Calculated properties

the gas-phase ion-pair formation e⁻ + SnMe2(iPr) → SnMe(iPr)⁺ + CH3⁻ + e⁻
functional: r2SCAN-D4//ωB97X-D3(BJ)
remark: not checked against measurements
reaction threshold energy from thermochemistry at 0 K: 8.93 eV

gas-phase dissociative electron attachment e⁻ + F3NO → NF3⁻ (much stretched) + O
functional: r2SCAN-D4//ωB97X-D3(BJ)
remark: not checked against measurements
reaction threshold energy from thermochemistry at 0 K: 1.85 eV

the gas-phase dissociative electron attachment e⁻ + TiCl3(OAc) → TiCl2(OAc)⁻ + Cl
functional: PBE0-D3(BJ)//ωB97X-D3(BJ)
remark: not checked against measurements
reaction threshold energy from thermochemistry at 0 K: 1.88 eV

F⁻ production by DEA to gas-phase MoF₃Cl with MoF₂Cl as the neutral fragment
functional: CCSD(T)//ωB97X-D3(BJ)
remark: not checked against measurements
reaction threshold energy from thermochemistry at 0 K: 1.17 eV

O⁻ production by DEA to gas-phase TaO₂Br with TaOBr as the neutral fragment
functional: B2GP-PLYP-D3(BJ)//ωB97X-D3(BJ)
remark: not checked against measurements; a ground state's spin is unsure
reaction threshold energy from thermochemistry at 0 K: 5.74 eV

the gas-phase dissociative ionization e⁻ + SiH3(vinyl) → SiH3 + C2H3⁺ + 2 e⁻
functional: PBE0-D3(BJ)//ωB97X-D3(BJ)
remark: not checked against measurements
reaction threshold energy from thermochemistry at 0 K: 12.64 eV

gas-phase dissociative ionization e⁻ + RhCp(CO)(CNMe) → RhCp(CO)⁺ + CNMe + 2 e⁻, CNMe: methyl isocyanide
functional: r2SCAN-D4//ωB97X-D3(BJ)
remark: not checked against measurements
reaction threshold energy from thermochemistry at 0 K: 9.40 eV

gas-phase ion-pair formation e⁻ + SeCl(OEt) → Se(OEt)⁺ + Cl⁻ + e⁻
functional: B2GP-PLYP-D3(BJ)//ωB97X-D3(BJ)
remark: not checked against measurements
reaction threshold energy from thermochemistry at 0 K: 7.54 eV

the gas-phase dissociative electron attachment e⁻ + AlOF2 → AlOF + F⁻
functional: B2GP-PLYP-D3(BJ)//ωB97X-D3(BJ)
remark: not checked against measurements
reaction threshold energy from thermochemistry at 0 K: 1.50 eV

gas-phase dissociative ionization e⁻ + SiMe2(nBu) → SiMe(nBu) + CH3⁺ + 2 e⁻
functional: B2GP-PLYP-D3(BJ)//ωB97X-D3(BJ)
remark: not checked against measurements
reaction threshold energy from thermochemistry at 0 K: 12.49 eV

the gas-phase dissociative electron attachment e⁻ + AlBr3(SMe2) → AlBr2(SMe2) + Br⁻
functional: PBE0-D3(BJ)//ωB97X-D3(BJ)
remark: not checked against measurements
reaction threshold energy from thermochemistry at 0 K: 1.13 eV

the gas-phase dissociative electron attachment e⁻ + SiCl(OMe)2 → Si(OMe)2 + Cl⁻
functional: ωB97M-V//ωB97X-D3(BJ)
remark: not checked against measurements
reaction threshold energy from thermochemistry at 0 K: -0.99 eV

F⁻ production by DEA to gas-phase SiF₂ with SiF as the neutral fragment
functional: r2SCAN-D4//ωB97X-D3(BJ)
remark: not checked against measurements
reaction threshold energy from thermochemistry at 0 K: 3.23 eV

gas-phase dissociative electron attachment e⁻ + SbH2(iPr) → SbH2⁻ + iPr
functional: B2GP-PLYP-D3(BJ)//ωB97X-D3(BJ)
remark: not checked against measurements
reaction threshold energy from thermochemistry at 0 K: 0.84 eV

O atom elimination from ReO₂(OH) upon gas-phase electron capture to leave the ReO(OH)⁻ anion
functional: PBE0-D3(BJ)//ωB97X-D3(BJ)
remark: not checked against measurements
reaction threshold energy from thermochemistry at 0 K: 5.19 eV

electron-capture-induced dissociation of vapor-phase W(NO) into NO and W⁻
functional: PBE0-D3(BJ)//ωB97X-D3(BJ)
remark: not checked against measurements; a ground state's spin is unsure
reaction threshold energy from thermochemistry at 0 K: 2.31 eV

the gas-phase dissociative electron attachment e⁻ + WO2(OH)2 → WO2(OH)⁻ + OH
functional: r2SCAN-D4//ωB97X-D3(BJ)
remark: not checked against measurements
reaction threshold energy from thermochemistry at 0 K: 3.20 eV

gas-phase dissociative ionization e⁻ + nBuSH → CH3CH2CH2CHSH⁺ + H + 2 e⁻, parent molecule: 1-butanethiol
functional: PBE0-D3(BJ)//ωB97X-D3(BJ)
remark: not checked against measurements
reaction threshold energy from thermochemistry at 0 K: 10.54 eV

the gas-phase dissociative ionization e⁻ + SbOCl → SbO + Cl⁺ + 2 e⁻
functional: B2GP-PLYP-D3(BJ)//ωB97X-D3(BJ)
remark: not checked against measurements
reaction threshold energy from thermochemistry at 0 K: 16.23 eV

the gas-phase dissociative electron attachment e⁻ + NiF3 → NiF2⁻ + F
functional: CCSD(T)//ωB97X-D3(BJ)
remark: not checked against measurements
reaction threshold energy from thermochemistry at 0 K: -0.46 eV

gas-phase dissociative electron attachment e⁻ + IrCp(NH3) → Ir(NH3)⁻ (as loosely held pieces) + Cp
functional: ωB97M-V//ωB97X-D3(BJ)
remark: not checked against measurements
reaction threshold energy from thermochemistry at 0 K: 2.79 eV

gas-phase dissociative ionization e⁻ + Ta(NtBu)H2 → TaH2⁺ + NtBu + 2 e⁻
functional: CCSD(T)//ωB97X-D3(BJ)
remark: not checked against measurements
reaction threshold energy from thermochemistry at 0 K: 13.95 eV

gas-phase dissociative ionization e⁻ + SiCl2(OMe2) → SiCl2⁺ + Me2O + 2 e⁻
functional: B2GP-PLYP-D3(BJ)//ωB97X-D3(BJ)
remark: not checked against measurements
reaction threshold energy from thermochemistry at 0 K: 10.18 eV

gas-phase dissociative ionization e⁻ + ZrCl3(OEt) → ZrCl2(OEt) + Cl⁺ + 2 e⁻
functional: B2GP-PLYP-D3(BJ)//ωB97X-D3(BJ)
remark: not checked against measurements
reaction threshold energy from thermochemistry at 0 K: 17.93 eV